Simulation summary

- H2 interstitial in amorphous InGaZnO4, average over sites adjacent to voids: HSE06 + transition-state theory with r2SCAN prefactors (remark: a learned potential made the glass; not checked against measurements) log10 of the lowest-barrier hop's rate per second (charge 0, H2 moves to another place, at 100 °C) -0.7, log10 of the lowest-barrier hop's rate per second (charge 0, H2 moves to another place, at 250 °C) 3.0, log10 of the lowest-barrier hop's rate per second (charge 0, H2 moves to another place, at 400 °C) 5.1